Compound  Symmetry  Theory  Remark  E_mix (ref. AlInN₂ and InBN₂, both Cm) [meV/atom]
AlIn₂BN₄  Cm, #8  PBE  doubtful: the cell and its end members may not have kept one structure  37.95